{"compound": "the reaction Rh(acac)(cod)* → Rh(cyclo[CH2CH2CHCHCH2CHCHCH])(acac)* + H* on Rh(111) precovered with 11.4 Al per nm²", "system": "1.57 nm² cell, acac: acetylacetonate, cod: 1,5-cyclooctadiene", "method": "harmonic transition-state theory on optB88-vdW//rev-vdW-DF2", "remark": "the same calculation in rev-vdW-DF2 missed its lab check on clean surfaces' barriers; a bond is so stretched that an adsorbate may be little more than its pieces; the layer has a lower arrangement that the search missed; the search may have missed a lower arrangement of the layer; may be too fast, as any rise to the separated fragments isn't counted", "base-10 logarithm of the forward reaction rate constant in s⁻¹ at 200 °C": 0.0, "base-10 logarithm of the forward reaction rate constant in s⁻¹ at 300 °C": 2.3, "base-10 logarithm of the forward reaction rate constant in s⁻¹ at 400 °C": 3.9}
{"compound": "reaction Ru(Me-amd)2(CO)2* → Ru(CH3NC(CH3)NCH2)(Me-amd)(CO)2* + H* on Ru(0001) precovered with 1.9 Me-amd per nm²", "system": "1.59 nm² cell, Me-amd: N,N'-dimethylacetamidinate", "method": "harmonic transition-state theory on RPBE//rev-vdW-DF2", "remark": "may be too fast, as any rise to the separated fragments isn't counted; the reactant is unbound in this method, so this means little", "base-10 logarithm of the forward reaction rate constant in s⁻¹ at 200 °C": 9.0, "base-10 logarithm of the forward reaction rate constant in s⁻¹ at 300 °C": 9.7, "base-10 logarithm of the forward reaction rate constant in s⁻¹ at 400 °C": 10.2}
{"compound": "surface reaction CH3OH_ads → CH3_ads + OH_ads at the Al/Ru-terminated (110) surface of RuAl", "method": "harmonic transition-state theory on optB88-vdW//rev-vdW-DF2", "remark": "the same calculation in rev-vdW-DF2 missed its lab check on barriers; the path may rise further; only an estimate, as no saddle converged", "base-10 logarithm of the forward reaction rate constant in s⁻¹ at 200 °C": 4.4, "base-10 logarithm of the forward reaction rate constant in s⁻¹ at 300 °C": 5.6, "base-10 logarithm of the forward reaction rate constant in s⁻¹ at 400 °C": 6.4, "log10 of the reverse rate coefficient in s⁻¹ per surface site at 300 °C, for unit coverages of the reacting species": -3.5, "log₁₀ of the surface reaction probability per collision from the gas phase at 300 °C": -4.7}
{"compound": "the reaction IrH(PF3)4* → IrH(PF3)3* + PF3* on Ir(111) precovered with 5.6 NH per nm²", "system": "1.61 nm² cell", "method": "harmonic transition-state theory on RPBE//rev-vdW-DF2", "remark": "the layer has a lower arrangement that the search missed; the barrier may be too high, as the path starts above the reactants' lowest state; the layer rearranges into a higher form than its reference, and a lower one may exist; the search may have missed a lower arrangement of the layer; a lower path, on which other bonds change too, may exist; only an estimate, as no saddle converged; may be too fast, as any rise to the separated fragments isn't counted; the reactant is unbound in this method, so this means little", "base-10 logarithm of the forward reaction rate constant in s⁻¹ at 200 °C": -9.4, "base-10 logarithm of the forward reaction rate constant in s⁻¹ at 300 °C": -5.8, "base-10 logarithm of the forward reaction rate constant in s⁻¹ at 400 °C": -3.3}
{"compound": "the reaction Mo(CH2CHCH2)Cp(CO)2* + O* → Mo(CH2CHCH2)(CO)2* + cyclo[CH(O)CHCHCHCH]* on Mo(111)", "method": "harmonic transition-state theory on optB88-vdW//rev-vdW-DF2", "remark": "the same calculation in rev-vdW-DF2 missed its lab check on barriers; the barrier may be far too high, as the path may not begin at the reactant's lowest pose; only an estimate, as no saddle converged", "log10 of the forward rate constant in s⁻¹ at 200 °C, per site at unit coverages": -6.0, "log10 of the forward rate constant in s⁻¹ at 300 °C, per site at unit coverages": -2.5, "log10 of the forward rate constant in s⁻¹ at 400 °C, per site at unit coverages": 0.0, "log10 of the reverse rate coefficient in s⁻¹ per surface site at 300 °C, for unit coverages of the reacting species": 1.7}
{"compound": "the reaction H2O* + O* → 2 OH* on Al/Cu-terminated θ-CuAl2(101)", "method": "harmonic transition-state theory on rev-vdW-DF2", "remark": "this method missed its lab check on barriers", "log10 of the forward rate constant in s⁻¹ at 200 °C, per site at unit coverages": 11.6, "log10 of the forward rate constant in s⁻¹ at 300 °C, per site at unit coverages": 11.6, "log10 of the forward rate constant in s⁻¹ at 400 °C, per site at unit coverages": 11.7, "log10 of the reverse rate coefficient in s⁻¹ per surface site at 300 °C, for unit coverages of the reacting species": 10.0}
{"compound": "surface reaction CH3CH2CHC_ads → CH3CHCHC_ads + H_ads on C54-type TiSi2(131) terminated by both Si and Ti atoms (axis convention a < b < c)", "method": "harmonic transition-state theory on optB88-vdW//rev-vdW-DF2", "remark": "the same calculation in rev-vdW-DF2 missed its lab check on barriers", "base-10 logarithm of the forward reaction rate constant in s⁻¹ at 200 °C": 10.2, "base-10 logarithm of the forward reaction rate constant in s⁻¹ at 300 °C": 10.7, "base-10 logarithm of the forward reaction rate constant in s⁻¹ at 400 °C": 11.1, "log10 of the reverse rate coefficient in s⁻¹ per surface site at 300 °C, for unit coverages of the reacting species": 10.2}
{"compound": "the reaction H2* → 2 H* on Ni/Si-terminated NiSi(111) precovered with 6.9 Cl per nm²", "system": "1.16 nm² cell", "method": "harmonic transition-state theory on RPBE//rev-vdW-DF2", "remark": "DFT didn't follow the whole path", "base-10 logarithm of the forward reaction rate constant in s⁻¹ at 200 °C": 2.2, "base-10 logarithm of the forward reaction rate constant in s⁻¹ at 300 °C": 3.6, "base-10 logarithm of the forward reaction rate constant in s⁻¹ at 400 °C": 4.6, "log10 of the reactive sticking probability at 300 °C, assuming no blocking by the layer": -8.9}